AuAg (space group R-3m), (10-10) surface, 5.9 Å film by GGA-PBE => electronic density of states near the Fermi level (within about 0.2 eV) 0.403 states/eV per atom
tetragonal CuSr2O4 (space group I4/mmm), (0 0 1)-oriented surface, slab thickness = 6.0 Å by DFT-LDA (remark: doubtful) => electronic density of states near the Fermi level (within about 0.2 eV) 0.389 states/eV per atom
TiWGe (space group P-62m), (10-10) surface, 6.1 Å film by r2SCAN meta-GGA => electronic density of states near the Fermi level (within about 0.2 eV) 0.824 states/eV per atom
epsilon-tantalum nitride (space group P-62m) by GGA-PBE => electronic density of states near the Fermi level (within about 0.2 eV) 0.099 states/eV per atom
VWSi4 (space group Cmmm) by GGA-PBEsol => electronic density of states near the Fermi level (within about 0.2 eV) 0.327 states/eV per atom
tr6-calcium disilicide, (11-20)-oriented surface, slab thickness = 5.8 Å by PBE+D3 => electronic density of states near the Fermi level (within about 0.2 eV) 0.435 states/eV per atom
CoLaSi, film, in (100) orientation,, film thickness ~8 Å, plane indexed on the ordered lattice, Ga replacing the outermost Si atoms by GGA-PBE => electronic density of states near the Fermi level (within about 0.2 eV) 0.946 states/eV per atom
orthorhombic NbW (space group Cmmm), (0 1 0)-oriented surface, slab thickness = 13.7 Å by GGA-PBE => electronic density of states near the Fermi level (within about 0.2 eV) 0.807 states/eV per atom
tetragonal Ti2HfN3 (space group I4/mmm) by r2SCAN+rVV10 => electronic density of states near the Fermi level (within about 0.2 eV) 0.361 states/eV per atom
In2SbBi (space group P4mm), sheet, 2 layers by r2SCAN+D3(BJ) (remark: doubtful) => electronic density of states near the Fermi level (within about 0.2 eV) 0.240 states/eV per atom
orthorhombic NiPtGeSi (space group Pmn21) by GGA-PBE => electronic density of states near the Fermi level (within about 0.2 eV) 0.287 states/eV per atom
hexagonal NbSiC2 (space group P63mc), (10-10)-oriented surface, slab thickness = 11.0 Å by DFT-LDA => electronic density of states near the Fermi level (within about 0.2 eV) 0.277 states/eV per atom
B2 PdCu (space group Pm-3m), (110) surface, 10.7 Å film by GGA-PBE (remark: doubtful) => electronic density of states near the Fermi level (within about 0.2 eV) 0.739 states/eV per atom
NaSmS2 (space group R-3m), (11-20) surface, 4.0 Å film by DFT-LDA => electronic density of states near the Fermi level (within about 0.2 eV) 2.570 states/eV per atom, degree of spin polarisation around EF 100 %, largest single-site spin moment (m_max) 5.202 μB
cubic GaPtLi2 (space group F-43m), (1 1 0)-oriented surface, slab thickness = 8.5 Å by GGA-PBE => electronic density of states near the Fermi level (within about 0.2 eV) 0.377 states/eV per atom
Au (space group Fm-3m) by RPBE => electronic density of states near the Fermi level (within about 0.2 eV) 0.278 states/eV per atom, average Fermi velocity 13.64 10⁵ m/s
monoclinic TaTiSi4 (space group P2/c), (0 1 0)-oriented surface, slab thickness = 8.6 Å by GGA-PBEsol => electronic density of states near the Fermi level (within about 0.2 eV) 0.670 states/eV per atom
monoclinic Ni2GeSi (space group P21/m), (0 1 0)-oriented surface, slab thickness = 6.8 Å by GGA-PBE => electronic density of states near the Fermi level (within about 0.2 eV) 0.449 states/eV per atom
D022 titanium trialuminide by r2SCAN meta-GGA => electronic density of states near the Fermi level (within about 0.2 eV) 0.405 states/eV per atom, average Fermi velocity 4.998 10⁵ m/s
orthorhombic PdPtSi2 (space group Pmn21), (1 0 0)-oriented surface, slab thickness = 5.3 Å by GGA-PBEsol => electronic density of states near the Fermi level (within about 0.2 eV) 0.416 states/eV per atom
monoclinic TaAlTe4 (space group P2/m), nanosheet, thickness 1 layer by LDA (VWN) (remark: doubtful: the k-mesh, or the interpolation on it, may be too coarse) => electronic density of states near the Fermi level (within about 0.2 eV) 0.279 states/eV per atom
tetragonal TiZrS2 (space group P4mm), (1 1 0)-oriented surface, slab thickness = 4.9 Å by GGA-PBEsol => electronic density of states near the Fermi level (within about 0.2 eV) 0.670 states/eV per atom
B11 CuTi, (1 0 1)-oriented surface, slab thickness = 8.3 Å by BLYP => electronic density of states near the Fermi level (within about 0.2 eV) 1.077 states/eV per atom
CoReB, film, in (100) orientation,, thickness t ≈ 8 Å by DFT-LDA => electronic density of states near the Fermi level (within about 0.2 eV) 0.841 states/eV per atom